r2SCAN gives an O atom (bonded to 3 In and 1 Ga; 3.49 Å from the defect) at interstitial H (charge -1; as a hydroxyl; nearest metals In at 2.6 Å, Ga at 2.6 Å, Ga at 2.8 Å, In at 2.8 Å and In at 3.1 Å) in In-Ga-Zn oxide (amorphous, 10:1:1 metal atomic ratio) (remark: such values missed their lab check; a learned potential made the glass; it may ionize in a larger cell; metals trap two of the electrons, and in HSE06 such forms are almost never as stable as charge +1; includes a lasting rearrangement of the glass) an oxygen-17 quadrupolar coupling C_Q of 1.88 MHz and a quadrupole asymmetry parameter η of 0.42.

HSE06 on r2SCAN geometries gives an O atom (bonded to 3 In and 1 Zn; 3.00 Å from the defect) at an O vacancy (charge +2; the missing O was bonded to 1 In, 1 Ga and 1 Zn; nearest metals Zn at 2.1 Å, In at 2.5 Å, Ga at 3.0 Å, Ga at 3.1 Å and Ga at 3.5 Å) in amorphous InGaZnO4 quenched at 270 K/ps (remark: such values missed their lab check; a learned potential made the glass) an oxygen-17 quadrupolar coupling C_Q of 2.15 MHz.

r2SCAN predicts that an O atom (bonded to 2 In and 1 Ga; 3.86 Å from the defect) at interstitial H (charge +1; as a hydroxyl; nearest metals Zn at 2.5 Å, In at 2.5 Å, Zn at 2.7 Å, In at 2.8 Å and Ga at 3.5 Å) in In-Ga-Zn oxide (amorphous, 3:1:2 metal atomic ratio) (remark: such values missed their lab check; a learned potential made the glass; includes a lasting rearrangement of the glass) has an oxygen-17 quadrupolar coupling C_Q of 4.62 MHz and a quadrupole asymmetry parameter η of 0.87.

HSE06 on r2SCAN geometries predicts that an O atom (bonded to 1 In and 2 Ga at 1.83 to 2.11 Å) in amorphous In-Ga-Zn oxide (In:Ga:Zn = 1:1:2) (defect-free, quenched sample 4) (remark: such values missed their lab check; a learned potential made the glass) has an oxygen-17 quadrupolar coupling C_Q of 6.36 MHz.

LAK on r2SCAN geometries gives an O atom (bonded to 4 In at 2.08 to 2.27 Å) in In2O3 (amorphous) (defect-free, quenched sample 4) (remark: such values missed their lab check; a learned potential made the glass) an oxygen-17 quadrupolar coupling C_Q of -2.68 MHz.

HSE06 on r2SCAN geometries predicts that an O atom (bonded to 4 Zn at 1.92 to 2.02 Å) (the lower in coupling of 2 such) in amorphous In-Zn oxide (In:Zn = 1:5) (defect-free, quenched sample 2) (remark: such values missed their lab check; a learned potential made the glass) has an oxygen-17 quadrupolar coupling C_Q of -2.70 MHz.

HSE06 on r2SCAN geometries predicts that an O atom (bonded to 3 Ga; 2.96 Å from the defect) at an O vacancy holding two H (charge 0; as two H on metals; the missing O was bonded to 1 In and 2 Ga; nearest metals Ga at 1.9 Å, Ga at 2.0 Å, In at 2.2 Å, In at 3.2 Å and Ga at 3.2 Å) in amorphous In-Ga-O with In:Ga = 1:1 (remark: such values missed their lab check; a learned potential made the glass) has an oxygen-17 quadrupolar coupling C_Q of 5.67 MHz.

r2SCAN with semicore states predicts that an O atom (bonded to 2 In and 2 Zn at 1.97 to 2.30 Å) in amorphous In-Zn-O with In:Zn = 1:1 (defect-free, quenched sample 4) (remark: such values missed their lab check; a learned potential made the glass) has an oxygen-17 quadrupolar coupling C_Q of 2.08 MHz.

LAK on r2SCAN geometries predicts that an O atom (bonded to 1 In and 2 Ga; 3.30 Å from the defect) at an O vacancy holding one H (charge -1; as H on metal; the missing O was bonded to 2 In and 1 Ga; nearest metals In at 1.4 Å, In at 1.9 Å, Ga at 2.2 Å, In at 3.4 Å and In at 3.4 Å) in amorphous In-Ga-O with In:Ga = 2:1 (remark: such values missed their lab check; a learned potential made the glass; metals trap two of the electrons, and in HSE06 such forms are almost never as stable as charge +1) has an oxygen-17 quadrupolar coupling C_Q of 4.94 MHz.

LAK on r2SCAN geometries gives an O atom (bonded to 4 Zn at 1.92 to 2.14 Å) in In-Ga-Zn oxide (amorphous, 1:3:6 metal atomic ratio) (defect-free, quenched sample 4) (remark: such values missed their lab check; a learned potential made the glass) an oxygen-17 quadrupolar coupling C_Q of -1.30 MHz.

r2SCAN gives an O atom (bonded to 2 In and 1 Ga; to 2 In and 2 Ga without the defect; 2.46 Å from the defect) at an O vacancy (charge +2; the missing O was bonded to 1 In and 2 Ga; nearest metals Ga at 1.7 Å, Ga at 2.1 Å, In at 2.8 Å, Zn at 3.0 Å and Ga at 3.4 Å) in In-Ga-Zn oxide (amorphous, 1:4:1 metal atomic ratio) (remark: such values missed their lab check; a learned potential made the glass) an oxygen-17 quadrupolar coupling C_Q of 4.17 MHz and a quadrupole asymmetry parameter η of 0.39.

HSE06 on r2SCAN geometries gives an O atom (bonded to 2 In and 1 Ga; 2.54 Å from the defect) at interstitial H (charge -1; as H on metal; nearest metals In at 1.8 Å, In at 2.0 Å, Ga at 2.8 Å, In at 3.0 Å and In at 3.6 Å) in amorphous In-Ga oxide (In:Ga = 1:2) (remark: such values missed their lab check; a learned potential made the glass; usually not the lowest form at this charge; includes a lasting rearrangement of the glass) an oxygen-17 quadrupolar coupling C_Q of -3.69 MHz.